Simulation summary

r2SCAN run on Cu7Hg3 (space group C2/m), -1.5% uniaxial strain along [001] finished: longest center-to-vertex distance in the Hg coordination polyhedron = 2.960 angstrom, average transverse strain = 0.526 %
HSE06 run on Hg2Cu4SiGeS4Se4 (space group P1), -2.4% biaxial strain in the (010) plane finished: longest center-to-vertex distance in the Hg coordination polyhedron = 2.662 angstrom, lattice strain perpendicular to the (010) planes = 1.839 %
r2SCAN run on HgZnSeTe (space group Pmn21) finished: longest center-to-vertex distance in the Hg coordination polyhedron = 2.811 angstrom
PBEsol run on HgCs2Se2 (space group C2/m), +2.4% biaxial strain in the (001) plane finished: longest center-to-vertex distance in the Hg coordination polyhedron = 2.437 angstrom, lattice strain perpendicular to the (001) planes = -1.605 %
HSE06+D3 run on C14H8Hg2I4S6 (space group P-1), +1.5% biaxial strain in the (001) plane finished: longest center-to-vertex distance in the Hg coordination polyhedron = 2.861 angstrom, lattice strain perpendicular to the (001) planes = -1.608 %
r2SCAN run on Cd4HgO5 (space group C2/m), +1.2% biaxial strain in the (001) plane finished: longest center-to-vertex distance in the Hg coordination polyhedron = 2.480 angstrom, lattice strain perpendicular to the (001) planes = -1.340 %
r2SCAN run on SnHgAg2Se4 (space group Pmn21), +1% uniaxial strain along [001] finished: longest center-to-vertex distance in the Hg coordination polyhedron = 2.727 angstrom, average transverse strain = -0.360 %